First-principles data

Within r²SCAN+SOC, NaV3(SO4)2(OH)6 in R-3m is found to have a magnetic anisotropy constant of -0.25 MJ/m³ and a magnetic anisotropy energy of -0.13 meV per magnetic atom.

Within HSE06+SOC, Zr$_{2}$FePdBi$_{2}$ in I$\bar{4}$2d is found to have a undoped conductivity over relaxation time (a, 600 K) of 0.00077 ×10¹⁸ per Ω m s, a undoped conductivity over relaxation time (a, 900 K) of 0.037 ×10¹⁸ per Ω m s, a undoped conductivity over relaxation time (c, 600 K) of 0.00033 ×10¹⁸ per Ω m s and a undoped conductivity over relaxation time (c, 900 K) of 0.015 ×10¹⁸ per Ω m s.

Within r²SCAN+SOC, V3GeCN in P-3m1 is found to have a magnetic anisotropy constant of 0.066 MJ/m³ and a magnetic anisotropy energy of 0.011 meV per magnetic atom.

NaAg2Cl5 in Cmcm was studied in r²SCAN+rVV10 shifted to the HSE06 gap, where its refractive index at 589 nm equals 1.50.

Within r2SCAN, SrAuAl in P$\bar{6}$m2 is found to have a field gradient Vzz (Au) of 34.7 ×10²¹ V/m² and a field gradient's asymmetry (Au) of 0.00.

Cs$_{2}$PaSnTe$_{4}$ in P2/m was studied in r²SCAN+rVV10, where its net moment equals 0.0 μB/atom.

Hole-type charge carriers in TlBa$_{2}$(OH)$_{7}$ in C2/c was studied in HSE06+SOC (remark: The holes are so heavy that they may hop rather than move in bands, which the calculation assumes), where its highest power factor over relaxation time (300 K) equals 6.9 ×10¹⁰ W/(m K² s), its highest power factor over relaxation time (600 K) equals 6.6 ×10¹⁰ W/(m K² s) and its highest power factor over relaxation time (900 K) equals 5.7 ×10¹⁰ W/(m K² s).

Within HSE06+SOC, negative charge carriers (e⁻) in BiSb$_{3}$Te$_{3}$S$_{3}$ in Cm is found to have a highest power factor over relaxation time (900 K) of 28 ×10¹⁰ W/(m K² s).

Within r²SCAN with HSE06 band edges, a copper antisite on the mercury site in Cu$_{2}$HgO$_{4}$ in I4$_{1}$/a is found to have a transition level below conduction band (0/-1) of 0.12 eV.

RbTeF$_{6}$ in R$\bar{3}$m was studied in r2SCAN, where its net moment equals 0.0 μB/atom.

Within r2SCAN, LaAu in Pnma is found to have a quadrupole coupling size (Au) of 198 MHz and a highest NQR line (Au) of 108 MHz.

C13H6HgN4OS2 in C2/c was studied in r²SCAN+rVV10, where its field gradient Vzz (Hg) equals -32.8 ×10²¹ V/m², its field gradient's asymmetry (Hg) equals 0.67, its quadrupole coupling size (Hg) equals 307 MHz and its highest NQR line (Hg) equals 165 MHz.

MgInCrS$_{4}$ in Imma was studied in r²SCAN+SOC, where its orbital moments (spins along a, Cr) equals -0.018 μB and its orbital moments (spins along c, Cr) equals -0.018 μB.

Within r²SCAN with HSE06 band edges, La vacancy in La4Al2O9 in P21/c (site 4e at 0.17 0.63 0.57, in the growth that favours it most) (remark: further charges may be stable) is found to have a formation energy with Fermi level at valence band top (charge +3) of 2.26 eV.

The 197Au Mössbauer spectrum of La2Au2Sb in P4/mbm was studied in r²SCAN+rVV10, where its quadrupole splitting (Au) equals 1.44 mm/s, its field gradient Vzz (Au) equals 12.4 ×10²¹ V/m² and its field gradient's asymmetry (Au) equals 0.76.

Within r²SCAN+rVV10, perovskite BaUS$_{3}$ is found to have a band centre from the valence band top (filled shells, S 3p) of -2.89 eV.